formula; system; functional; remark; ⁷⁵As isotropic hyperfine coupling constant a_iso [MHz]; ⁷⁵As anisotropic hyperfine constant b (A∥ = a + 2b) [MHz]
cubic GaAs; substitutional Co on the Ga site, charge -1, spin 3/2, about Td symmetry, nucleus: As with 1 Co at 2.42 Å and 3 Ga at 2.43 Å, 2.42 Å from the atom with the most spin, mean of 4 alike; PBEsol on HSE06 geometries; "the isotropic part lacks core polarization; in a test radical the isotropic part was over 25% off the all-electron value"; 45.6; 6.24
4H-SiC; complex formed by substitutional As on the Si site and substitutional Cl on the C site, 4H polytype, charge +1, spin 1/2, on the hexagonal site of C and the hexagonal site of Si, about Cs symmetry, nucleus: As with 3 C at 1.91 Å and 3 Si at 2.51 Å, part of the defect, 4.23 Å from the atom with the most spin; DD-PBE0 on HSE06 geometries; "rough, as it's sensitive to the k-mesh; the isotropic part lacks core polarization"; 9.34; 0.15